First-principles data

La<sub>5</sub>Ta<sub>2</sub>O<sub>12</sub> [C2/m, no. 12] / r2SCAN meta-GGA / highest magnetic moment on any atom 0.16 Bohr magnetons / μ<sub>0M</sub> 0.00 T / energy of the lowest non-ferromagnetic order relative to the ferromagnetic state -9 meV per magnetic atom
GdIn<sub>7</sub>Se<sub>19</sub>S [P2<sub>1</sub>, no. 4] / r2SCAN+rVV10 (remark: the magnetic order is undecided) / highest magnetic moment on any atom 6.95 Bohr magnetons / μ<sub>0M</sub> 0.10 T / energy of the lowest non-ferromagnetic order relative to the ferromagnetic state 0.0 meV per magnetic atom